| Compound | Symmetry | Case | Functional | ε(0) |
|---|---|---|---|---|
| ZnSiO3 | R32 | -1.5% biaxial strain in the (0001) plane | PBEsol | 15.5 |